Computed values

With r2SCAN, we obtain for orthorhombic Hg2Zn2O2(SeO4)2·H2O (space group Pbcm) a mean electron mass of 0.38 m_e.
With r2SCAN, we obtain for SrAu2F8 (space group Pnnm) a mean electron mass of 6.10 m_e.
With r2SCAN, we obtain for Bi2O(SO4)2 (space group P-1) a mean electron mass of 2.90 m_e.
With r2SCAN+rVV10, we obtain for monoclinic C10H9NO (space group P2_1) a mean electron mass of 3.60 m_e.
With r2SCAN, we obtain for Cs2BeGeO4 (space group Fddd) a mean electron mass of 0.43 m_e.
With r2SCAN+U, we obtain for Mg3Mn3(AsO4)4 (space group P21/c) a mean electron mass of 0.44 m_e.
With r2SCAN+rVV10, we obtain for triclinic RbHg2RuBr8 (space group P-1) a mean electron mass of 7.10 m_e.
Calculations on CsNaSi2O5 (space group Pna21) with r2SCAN yield a mean electron mass of 0.46 m_e.
Calculations on triclinic Ba4Sr2Y3Sb3O18 (space group P1) with r2SCAN yield a mean electron mass of 0.46 m_e.
With r2SCAN, we obtain for hexagonal Ba3Rh(CN)3 (space group P6_3/m) a mean electron mass of 0.75 m_e.
With r2SCAN+rVV10, we obtain for HgInBF4 (space group C2/m) a mean electron mass of 0.62 m_e.
With r2SCAN+rVV10, we obtain for tetragonal Rb2TaBr5Cl (space group I4mm) a mean electron mass of 1.60 m_e.
Calculations on LuHI2 (space group P63/mmc) with r2SCAN+rVV10 yield a mean electron mass of 0.71 m_e.
Calculations on Sr3CdBr8 (space group C222) with r2SCAN+rVV10 yield a mean electron mass of 0.69 m_e.
Calculations on trigonal CsPbHoCl6 (space group P312) with r2SCAN+rVV10 yield a mean electron mass of 2.80 m_e.
Calculations on monoclinic Bi4CdS7 (space group Cm) with r2SCAN+rVV10 yield a mean electron mass of 0.29 m_e.
Calculations on triclinic C9H9NO2S (space group P-1) with r2SCAN+rVV10 yield a mean electron mass of 5.10 m_e.
With r2SCAN+U+rVV10, we obtain for monoclinic Ni(HSeO3)2·4H2O (space group C2/c) a mean electron mass of 11.00 m_e.
Calculations on orthorhombic KNaReH9 (space group Pnma) with r2SCAN yield a mean electron mass of 3.10 m_e.
Calculations on orthorhombic NaPSe4 (space group Ama2) with r2SCAN+rVV10 yield a mean electron mass of 0.15 m_e.
With r2SCAN, we obtain for rhombohedral Ba2AmTaO6 (space group R-3) a mean electron mass of 4.50 m_e.
With r2SCAN+rVV10, we obtain for monoclinic KLiZnCl4 (space group P2_1/m) a mean electron mass of 0.50 m_e.
With r2SCAN+rVV10, we obtain for Cs2AcNpSe4 (space group P2/m) a mean electron mass of 0.50 m_e.
With r2SCAN+rVV10, we obtain for monoclinic CsLi3Np2S6 (space group C2/m) a mean electron mass of 11.00 m_e.